At the r2SCAN level, SrAu2ZnSn (space group #119) shows a density of states within about 0.2 eV of the Fermi level of 0.464 states/eV per atom, a Drude plasma energy (mean over directions) of 5.449 eV, a Drude plasma energy (in the basal plane) of 5.786 eV, a Drude plasma energy (along c) of 4.704 eV, a resistivity times mean free path, ρλ (mean over directions) of 13.55 10⁻¹⁶ Ω m² and a resistivity times mean free path, ρλ (in the basal plane) of 11.55 10⁻¹⁶ Ω m².